DFT results

When ordered Hg$_{0.25}$Zn$_{0.75}$Te (I$\bar{4}$2m, no. 121) is calculated with HSE06 hybrid DFT, the calculated band gap is 1.6 eV.

We ran r2SCAN meta-GGA on NiGaSi (F$\bar{4}$3m, no. 216) and found that its flat-surface solar absorptance is 35 %, its localized surface plasmon resonance quality factor −ε$_1$/ε$_2$ at 532 nm is 0.00, its reflectivity R(λ = 532 nm) is 35 %, its luminous transmittance in daylight (10 nm film) is 45 % and its 532 nm reflectivity contrast between light polarizations is 0 points.

When Ra2YPaO6 (Fm-3m) is calculated with r2SCAN meta-GGA, the formation energy from the elements is -3.6 eV per atom.

When Pd4HgIn3 (Im-3m) is calculated with r2SCAN, for the best-conducting or the mean polarisation, the first plasmon energy E$_p$ (best-conducting or mean polarisation) is 11.16 eV.

When SrHgSn (P6$_3$mc, no. 186) is calculated with r2SCAN, for the best-conducting or the mean polarisation (remark: above a zero of ε1 at 0.34 eV that is too damped to count), the first plasmon energy E$_p$ (best-conducting or mean polarisation) is 10.51 eV.

When Na$_2$Li$_2$Cu$_4$S$_5$ (R$\bar{3}$m, no. 166) is calculated with r2SCAN+rVV10, the ρ is 3.66 g cm⁻³, the energy relative to competing phases is 36 meV/atom, the cohesive energy E$_c$ is 3.68 eV per atom and the electronic density of states at the Fermi level N(E$_F$) is 0.32 per eV per atom.

We ran r2SCAN, from the optical spectrum on CaTaN$_2$ (Fd$\bar{3}$m, no. 227) and found that its plasma frequency of the Drude term is 4.27 eV.

When Sr$_2$Ca$_4$N$_3$Cl$_3$ (P$\bar{3}$m1, no. 164) is calculated with HSE06 hybrid DFT, the calculated band gap is 3.2 eV.